Compound; Space group; Case; Functional; Result
HgZn₂SSe₂(010) surface; Cm, No. 8; 8.0 Å film; hybrid DFT (HSE06); EA 3.9 eV
CuSbF₆ (copper(I) hexafluoroantimonate); Fm-3m, No. 225; Ge(Sb), 1 in 4; DFT (r2SCAN); "density of states N(E) averaged over approximately E_F ± 0.4 eV 0.257 states/eV per atom; degree of spin polarisation around E_F -80.02 %; net spin magnetic moment per cell 1.002 μB; largest local magnetic moment (spin contribution) 0.315 μB"
In₃Ga₃As₂Sb₄; P3m1, No. 156; -; DFT (r2SCAN); "lattice parameter a 4.367 angstrom; c 21.70 angstrom"
La₂Au₃ZnGa₄; P-4m2, No. 115; La(Ga)⁰ (site 3 of 3), 30-atom cell, from the pure elements; DFT (r2SCAN); formation energy 1.8 eV
SrAu2Sn2; P21/m; -; DFT (r2SCAN); minimum interatomic distance 2.686 angstrom
Pt₂ZnSi₂(110) surface; C2/m, No. 12; 12.4 Å film; DFT (PBEsol); "mean distance to the closest neighbouring atom 2.405 angstrom; slab thickness between the outermost nuclei 11.40 angstrom; minimum interatomic distance 2.308 angstrom"
LaScTiIr₂(100) surface; I-4m2, No. 119; 6.4 Å film; hybrid DFT (HSE06); E_vac − E_F 3.5 eV
ZrNi₂Si₂; I4/mmm, No. 139; Mn(Ni), 1 in 10; DFT (r2SCAN); substitutional energy 1.1 eV